Simulation summary

gas-phase dissociation nacnac⁺ (rearranged) → CH3NC(CH3)CHCCH3 + NMe⁺ (rearranged), parent molecule: the neutral radical of the N,N'-dimethyl-2,4-pentanediiminato ligand by ωB97M-V//ωB97X-D3(BJ) (remark: not checked against measurements) -> energy of dissociation at 0 K 7.31 eV
B4 ZnO, Ag replacing Zn, charge +1, spin 1, about Cs symmetry, nucleus: O with 3 Zn at 1.95 to 2.00 Å and 1 Ag at 2.09 Å, 2.09 Å from the atom with the most spin, mean of 2 alike by r2SCAN on HSE06 geometries (remark: in a test radical the isotropic part was over 25% off the all-electron value) -> isotropic hyperfine interaction with the oxygen-17 nucleus -15.0 MHz, ¹⁷O dipolar hyperfine coupling T (A∥ = a_iso + 2T) -10.8 MHz
wurtzite-type AlN with indium substituted on 41.7% of the cation sites, no applied stress, one SQS realization with cell contents Al28In20N48, uniformly poled (one domain) by HSE06 (remark: the same calculation in r2SCAN+rVV10 missed its lab check) -> piezoelectric coefficient d33 5.6 pm/V, piezoelectric coefficient d31 -2.6 pm/V, piezoelectric coefficient d15 -4.5 pm/V, d33,f piezo coefficient of a clamped thin film (c-axis direction) 3.91 pm/V
aqueous conversion of [Zn(SO4)(OH)(H2O)4]⁻ (octahedral, singlet, ligand bound by 1 sulfuryl O) to [Zn(SO4)(OH)(H2O)2]⁻ (tetrahedral, singlet, ligand bound by 1 sulfuryl O), balanced by liquid water; ligand, in any protonation state: sulfate by ωB97M-V/SMD//B3LYP-D4 with no outer waters (remark: not checked against measurements) -> ΔG° at 25 °C -15.6 kJ/mol
Au_6 cluster on the clean distorted cubic TaN(100) surface, best structure from the search, no reaction with the substrate by r2SCAN+rVV10 (remark: this method missed its lab check; the thin slab's layers came apart, and that gain counts as binding; a larger cell may hold a lower, longer shape; the slab's magnetism may be an artefact; a soft, vacancy-free slab, unlike the real crystal) -> adatom detachment energy (one atom, final state an isolated adatom) 0.34 eV, binding energy relative to separate adsorbed clusters of 4 and 2 atoms (positive if bound) 1.09 eV
t-ZrO2, As replacing O, μ_i = μ_i(pure element) for every species by r2SCAN with HSE06 band edges (remark: an unsure finite-size correction; not checked against measurements) -> formation energy (E_F = E_g/2) 6.42 eV, energetically most favorable charge state, Fermi level halfway between VBM and CBM 7 e
wurtzite-type Al0.67Sc0.33N with yttrium substituted on 2.08% of the cation sites, no applied stress, one SQS realization with cell contents Al31Sc16YN48, uniformly poled (one domain) by PBEsol (remark: the same calculation in r2SCAN+rVV10 missed its lab check) -> piezoelectric coefficient d33 32.0 pm/V, piezoelectric coefficient d31 -11.5 pm/V, piezoelectric coefficient d15 -2.7 pm/V, d33,f piezo coefficient of a clamped thin film (c-axis direction) 15.15 pm/V
antipolar orthorhombic (Pbca) Hf0.5Zr0.5O2 with Ce on 6.25% of the cation sites, stress-free, one quasi-random Hf15Zr15Ce2O64 cell by LDA -> shortest axis of the pseudocubic unit cell 4.998 Å, median of the three pseudocubic lattice parameters 5.043 Å, largest pseudocubic lattice parameter 5.210 Å
a free-standing (-111) film of 5 cation layers cut from monoclinic (P21/c) HfO2, with 1 HCl taken up on each face per 44 Å² cell by r2SCAN+rVV10 (remark: not checked against measurements) -> cation interlayer relaxation Δd_1,2 vs. bulk (counted from the surface inward, top and bottom averaged) -0.5 %, cation interlayer relaxation Δd_2,3 vs. bulk (counted from the surface inward, top and bottom averaged) 0.0 %
gaseous GaH(NH3)⁻, doublet, in loosely held pieces, anion of: amminehydridogallium by ωB97X-D3(BJ) (remark: the ion is at best metastable) -> zero-point energy E_ZP 1.094 eV, lowest harmonic vibrational frequency 97 cm^-1, highest harmonic frequency ω_max 3598 cm^-1
amorphous SiOCN with 11% H (modelled as Si40O40N18C10H14), reaction Si-N + HCl → Si-Cl + H-N of one molecule with one Si-N bond, at one 1.72 Å bond picked for a low transition state, with the attacked Si bonded to 1 O and 3 N, and the leaving N to 1 H and 2 Si at angles of 116° and 116° to the bond by rev-vdW-DF2 on r2SCAN+rVV10 geometries (remark: the same calculation in r2SCAN+rVV10 missed its lab check on reaction energies; the glass is a bond-switching model; the attacked bond doesn't fully break) -> energy of reaction from the separated gas molecule and glass, negative when energetically favored -0.52 eV
Si-substituted rutile TiO2 (1 Si_Ti per 8-f.u. cell), (110) film clamped to the lattice of SnO2, space group P1, the ideal rutile cell's axes a ≤ b, single domain at 0 K and fixed strain by r2SCAN+rVV10 with PBEsol's Born charges and ε∞ (remark: this method missed its lab check; for one orientation of the dopants; the cell is polar, so this may be a frozen ferroelectric's response; undoped rutile TiO2 comes out much too soft) -> smallest eigenvalue of the static dielectric tensor 32.3, principal static dielectric constant ε_2 (ε_1 ≤ ε_2 ≤ ε_3) 45.2, max. principal static k-value 52.1
Os (P63/mmc, hexagonal), isolated 0.65 nm thick (0001) slab, thickness of 3 atomic planes by r2SCAN (remark: not checked against measurements) -> per-atom excess energy E_exc vs. bulk (0 K) 0.824 eV/atom, excess energy per unit nominal surface area at 0 K 3.04 J m-2
gas-phase reaction CoCp(CO)2 + SiH(NH2)3 → CoH(CO)2 + Si(NH2)3(cyclo[CHCHCHCHCH]), second reactant: a molecular model of a hydride on nitride; surface modeled: silicon nitride by ωB97M-V//ωB97X-D3(BJ) (remark: another of the model's groups binds in the highest saddle, which may lie too low) -> tunneling factor κ from the Eckart model at 100 °C for the triplet pathway's highest transition state 1, tunneling factor κ from the Eckart model at 200 °C for the triplet pathway's highest transition state 1, tunneling factor κ from the Eckart model at 300 °C for the triplet pathway's highest transition state 1, tunneling factor κ from the Eckart model at 400 °C for the triplet pathway's highest transition state 1
platinum germanide (PtGe) (Pnma, orthorhombic), slip on (010) with slip vector [001], slip between adjacent atomic layers 1.86 Å apart, cell setting with b < a < c by r2SCAN -> magnitude of the slip vector 6.126 Å
molybdenite (MoS2) (P63/mmc, hexagonal), W at an interstitial site by r2SCAN+rVV10 -> Bader charge of the W atom in charge state +3 1.58 e, Bader charge of the W atom in charge state -2 1.11 e